substitutional nitrogen impurity (N_O) in amorphous InGaZnO₄ prepared by melt quenching at 3 K/ps, charge state 0, N–Ga bond lengths 1.93, 1.95 and 2.00 Å; r²SCAN (remark: a learned potential made the glass); net charge on that N (Bader partitioning) -1.18 e